{"formula": "ordered Hf0.5Ti2.5WC4", "sg": "C2/m", "case": "neutral point defect V(Ti) (site 1 of 3), 32-atom simulation cell", "xc": "r²SCAN", "mean outward shift of the defect site's first shell of neighbours [Å]": 0.060, "largest shift of a host atom [Å]": 0.099}
{"formula": "In2GaAl2N5", "sg": "Cm", "xc": "GGA-PBEsol", "calculated band gap [eV]": 1.1}
{"formula": "ordered W0.5Mo0.5S2", "sg": "Pmmn", "case": "atomically thin sheet, 3 monolayers", "xc": "HSE06@PBE", "ionization energy [eV]": 5.4}
{"formula": "ordered InGa0.5Al0.5O3", "sg": "P-6m2", "xc": "PBE+D3(BJ)", "calculated widest gap near the Fermi level [eV]": 1.917, "calculated gap between filled and empty levels [eV]": 1.917}
{"formula": "NiAl2 (001) surface", "sg": "Immm", "case": "8.0 Å thin film", "xc": "r²SCAN", "work function [eV]": 4.2}
{"formula": "Bi3SbTe6", "sg": "Cm", "case": "sheet, 2 layers", "xc": "r2SCAN+D3(BJ)", "remark": "doubtful", "ionization energy [eV]": 5.1}
{"formula": "2H-CuInO2 (11-20) surface", "case": "6.7 Å thin film", "xc": "LDA+U", "electron affinity [eV]": 4.9}
{"formula": "AlB2-type ZrB2 (11-20) surface", "case": "7.8 Å thin film", "expt.": "ZrB2 (P6/mmm): work function = 3.6 eV (thermionic emission)", "xc": "r²SCAN", "work function [eV]": 3.9}